Sc-Ga compound Sc3Ga in #221
functional: DFT-r2SCAN
remark: doubtful: two programs disagree under PBEsol
electron-phonon coupling constant λ: 1.063

Ca-Ru-Ni compound Ca2RuNi2 in #71
functional: DFT-r2SCAN
electron-phonon coupling constant λ: 0.223
electrons' mean free path at 300 K: 10.31 nm